DFT results

Task: estimate the ωB97M-V/SMD//B3LYP-D4 result for TS2 for aqueous cleavage of the Si-Si bond of SiF₃-SiH₂OH (silicon cluster model) by HF (3 further explicit waters, etchant at 1 mol/L, associative path; at this point: Si-Si breaks and 3 H transfers).
Answer: Si(central)–Si(leaving) Wiberg index 0.10, IAO-derived charge of the silicon center 2.04 e and IAO atomic charge on the departing Si atom 0.16 e